Calculated properties

With DFT-r2SCAN, we obtain for TiRhPdSn (No. 119) an average interband ε₂ between 800 and 2500 nm of 35.
Calculations on InZr4S8 (R-3m) with r²SCAN+rVV10 yield a CIELAB lightness of 61, an a* of 0.00, a CIE b* of -12 and a CIELAB chroma C* of 12.
Calculations on LaPtCuIn5 (Imm2) with DFT-r2SCAN yield a shear modulus of elasticity of 33.6 GPa, a Young's modulus E of 88.3 GPa, a Poisson coefficient of 0.31, a D_calc of 8.90 g cm⁻³, a K of 78.4 GPa and an elastic anisotropy (universal index) of 0.10.
Calculations on 2H-copper scandium oxide (No. 194) with DFT-r2SCAN yield a B/G ratio of 3.04, a v_l of 6.85 km/s, a transverse sound velocity of 3.28 km/s, an average speed of sound of 3.68 km/s, a Debye temperature (Θ_D) of 470 K and a κ_ph,min of 1.4 W/(m·K).